DFT results

We ran r²SCAN+rVV10 on the ligand transfer O* + NbCl5 → O-NbCl4* + Cl*, which hands Cl to a top Al atom (originally bonded to 3 O) on bare amorphous Al2O3 surface (periodic surface cell, 1.11 nm² in area) (remark: one patch of a glass that a learned potential made) and found that its product-state length of the new Cl-Al bond is 2.12 angstrom and its product-state length of the new Nb-O bond is 2.18 angstrom.